First-principles data

| Compound | Space group | Method | Se-site bond length averaged over the 3 nearest neighbours [angstrom] |
|---|---|---|---|
| WAlSe4 | C2/m | r2SCAN meta-GGA | 2.559 |
| Ta3NbAs4Se4 | Pm | r2SCAN meta-GGA | 2.743 |
| AgAuSe₂ | C2/m | r2SCAN meta-GGA | 2.523 |
| InBiSe4 | P2/c | r2SCAN meta-GGA | 2.759 |
| In2Se2BrI | Cm | HSE06+D3 | 2.643 |
| AlGaSe2 | Cm | r2SCAN+D3(BJ) | 2.461 |